{"compound": "barium aluminum selenide (BaAl₂Se₄)", "space_group": "Cccm", "method": "GGA-PBEsol", "bulk elastic modulus [GPa]": 31}
{"compound": "intermetallic Rb₅Hg₁₉", "space_group": "I4/m", "system": "Cd_Hg (4-fold site), 1 of 19 replaced", "method": "GGA-PBEsol", "density of states N(E) averaged over approximately EF ± 0.4 eV [states/eV per atom]": 0.362}
{"compound": "intermetallic MoPtNi₂", "space_group": "I4̄m2", "system": "(100)-oriented surface, 3.6 Å thick film", "method": "PBEsol+DMFT", "computed Eg [eV]": 0.0}
{"compound": "calcium platinum arsenide (CaPtAs)", "space_group": "I4₁md", "system": "Si_As (site 1 of 3), doped with 8.33% silicon", "method": "r²SCAN", "lattice constant a [Å]": 4.190, "lattice parameter c [Å]": 43.87, "avg. dopant–NN distance (3 neighbors) [Å]": 2.310, "atomic volume change ΔΩ/Ω0 [%]": -0.356}
{"compound": "SnSrGeO₅", "space_group": "C2/c", "system": "Hᵢ×, vs. pure elements, 32 atoms/cell", "method": "HSE", "remark": "doubtful: it includes the strain energy of another functional's geometry", "formation energy E_f [eV]": 2.0}
{"compound": "stannite SnZnAg₂S₄", "system": "Cr_Ag, doped with 25% chromium", "method": "GGA-PBEsol", "remark": "doubtful: the moment doesn't fit the electron count, so bands are partly filled on this k-mesh", "net spin magnetization integrated over the cell [μB]": 4.543, "max. atomic spin moment ms [μB]": 3.410}
{"compound": "yttrium cobalt phosphide (YCo₂P₂)", "space_group": "P4/nmm", "method": "PBEsol+SOC", "total magnetic moment per atom [μ_B/atom]": 0.1}
{"compound": "TeSeF", "space_group": "P1̄", "system": "As_Se, 1 of 12 replaced", "method": "HSE06+D3(BJ)", "computed gap between the highest occupied and lowest unoccupied levels [eV]": 0.000}
{"compound": "K2NiF4-type Ca₂SiO₄", "space_group": "I4/mmm", "system": "Sr_Ca, 1 of 10 replaced", "method": "GGA-PBEsol", "computed largest spacing between adjacent energy levels near the Fermi level [eV]": 4.277, "computed gap between the highest occupied and lowest unoccupied levels [eV]": 4.277}
{"compound": "SnMgC₂O₆", "space_group": "R3̄", "system": "V_Sn×, vs. pure elements, 40 atoms/cell", "method": "r²SCAN", "formation energy E_f [eV]": 2.1}
{"compound": "Sc4PS4", "space_group": "I4/m", "method": "HSEsol", "computed Eg [eV]": 0.0}
{"compound": "USn3", "space_group": "P4/mmm", "system": "neutral Sn vacancy (site 2 of 2), 32-atom cell, U-rich", "method": "r²SCAN", "remark": "doubtful: it includes the strain energy of another functional's geometry", "formation energy E_f [eV]": 0.2}